Simulation summary

crystal  space group  method  E_form [eV per atom]
FeC6N6H4  P21/c  r²SCAN+rVV10  0.22
Ti3Nb2Pt  Cmmm  DFT (r2SCAN)  -0.37
triclinic C₁₂H₉NO₃  #2  r²SCAN+rVV10  0.03
tetragonal Pt₅Rh₄V₄  #87  DFT (r2SCAN)  -0.47
monoclinic FeNaSe₂  #15  DFT (r2SCAN)  -0.79
Fe13Ga9  C2/m  DFT (r2SCAN)  -0.10
Nb4FeSi  I422  DFT (r2SCAN)  -0.32
monoclinic Pt₂ZrY  #11  DFT (r2SCAN)  -1.26